{"formula": "orthorhombic CaBi₂", "sg": "Cmcm, #63", "case": "(110)-oriented surface, top layer Ca, then Bi", "xc": "r2SCAN+rVV10", "outer atoms move out from slab middle (Ca) [Å]": -0.31}
{"formula": "ZrTiAs", "sg": "I4/mmm", "case": "(101) surface, ending in half a plane of Zr over As", "xc": "DFT (r2SCAN)", "work function [eV]": 3.66}
{"formula": "hexagonal Ni₃Sn", "case": "(10-10)-oriented surface, top layer NiSn, then 2 Ni", "xc": "DFT (r2SCAN)", "surface energy [J/m2]": 1.47}
{"formula": "BaTi0.381Sn0.619O3", "sg": "Pm-3m", "case": "random alloy", "xc": "DFT (r2SCAN)", "mean nearest neighbour distances (Ti–O) [Å]": 2.00, "mean nearest neighbour distances (Sn–O) [Å]": 2.07}
{"formula": "Cu3AsS4", "sg": "P-43m", "case": "dilute Al solute", "xc": "DFT (r2SCAN)", "remark": "it replaces As; with a chemical potential of -0.7 eV for the replaced atom", "heat of solution from its element [eV]": -3.67}
{"formula": "tetragonal YAgTe₂", "sg": "P-42₁m, #113", "case": "interstitial Ag", "xc": "r2SCAN+rVV10 with HSE06 band edges", "transition level above valence band (+1/0) [eV]": 1.43, "transition level below conduction band (+1/0) [eV]": 0.02}
{"formula": "hexagonal Ni₂SbTe₂", "sg": "P6₃/mmc, #194", "case": "migration of the Ni interstitial, path: the easiest that leads in all three directions", "xc": "r2SCAN+rVV10 on a learned potential's paths", "migration barrier in all three directions [eV]": 1.91}
{"formula": "tetragonal BaGe₂As₂", "sg": "P4₂mc, #105", "xc": "r2SCAN+rVV10", "nearest neighbours (Ge–As) [Å]": 2.42, "nearest neighbours (Ba–As) [Å]": 3.38}
{"formula": "triclinic C₇H₁₇EuO₁₁", "sg": "P-1, #2", "case": "neutral C vacancy, Wyckoff position 2i (0.28, 0.61, 0.2), C-rich limit", "xc": "r2SCAN+rVV10", "defect formation energy [eV]": 0.62}
{"formula": "L10 FeNi", "case": "(101)-oriented surface, top layer FeNi, then FeNi", "xc": "DFT (r2SCAN)", "work function [eV]": 4.90}
{"formula": "tetragonal tin(IV) fluoride", "sg": "I4/mmm, #139", "case": "Ni replacing Sn, optimal growth conditions for forming the defect", "xc": "r2SCAN+rVV10 with HSE06 band edges", "formation energy with Fermi level in mid gap [eV]": 1.88}
{"formula": "tetragonal zinc tetraphosphide", "sg": "P4₁2₁2, #92", "case": "O replacing P, 8b site (0.01, 0.9, 0.13)", "xc": "r2SCAN with HSE06 band edges", "remark": "further charges may be stable", "transition level above valence band (+1/-1) [eV]": 0.80, "transition level below conduction band (+1/-1) [eV]": 0.75}
{"formula": "zinc-blende SiGe", "sg": "F-43m", "case": "Ga on Si's site next to Ga on Si's site, an ordered alloy", "xc": "hybrid DFT (HSE06)", "transition level above valence band (0/-1) [eV]": 0.10, "transition level below conduction band (0/-1) [eV]": 1.00, "transition level above valence band (-1/-2) [eV]": 0.31, "transition level below conduction band (-1/-2) [eV]": 0.79}
{"formula": "trigonal MgGeTeO₆", "sg": "P-31c, #163", "case": "F replacing O", "xc": "r2SCAN with HSE06 band edges", "emission width at 300 K (hole capture at charge 0) [eV]": 0.81}
{"formula": "delafossite copper aluminum oxide", "sg": "R-3m, #166", "case": "N replacing O", "xc": "r2SCAN with HSE06 band edges", "remark": "further charges may be stable", "unpaired electrons (charge 0)": 1, "unpaired electrons (charge -1)": 0.00}
{"formula": "W6Fe6C", "sg": "Fd-3m", "case": "(110) surface, ending in half a plane of Fe over 2 W and, on the other side, ending in half a plane of Fe over W2Fe3C", "xc": "DFT (r2SCAN)", "mean surface energy [J/m²]": 3.23, "mean tensile surface stress averaged over directions [N/m]": 2.8}